surface reaction Al(CH3)2Cl(ads) → Al(CH3)Cl(ads) + CH3(ads) on Al/Ni-terminated NiAl(110) with preadsorbed Ni at a coverage of 22.4 nm⁻², lateral cell area: 0.94 nm² | harmonic transition-state theory on optB88-vdW//rev-vdW-DF2 (remark: the same calculation in rev-vdW-DF2 missed its lab check on clean surfaces' barriers; the surface itself rearranges; the program warned about an electronic state; the layer rearranges into a higher form than its reference, and a lower one may exist; may be too fast, as any rise to the separated fragments isn't counted) | log10 kf(200 °C) in s⁻¹: 10.2 | log10 kf(300 °C) in s⁻¹: 10.6 | log10 kf(400 °C) in s⁻¹: 10.9
the reaction Cu(hfac)(cod)* → Cu(CF3C(O)CC(CF3)O)(cod)* + H* on Al-terminated θ-CuAl2(001) precovered with 1.6 hfac per nm², 1.83 nm² cell, cod: 1,5-cyclooctadiene, hfac: hexafluoroacetylacetonate | harmonic transition-state theory on optB88-vdW//rev-vdW-DF2 (remark: the same calculation in rev-vdW-DF2 missed its lab check on clean surfaces' barriers; the surface itself rearranges; the layer rearranges into a higher form than its reference, and a lower one may exist; an adsorbed state may be short-lived; it may split as it lands; may be too fast, as any rise to the separated fragments isn't counted) | log10 kf(200 °C) in s⁻¹: -8.5 | log10 kf(300 °C) in s⁻¹: -4.6 | log10 kf(400 °C) in s⁻¹: -1.9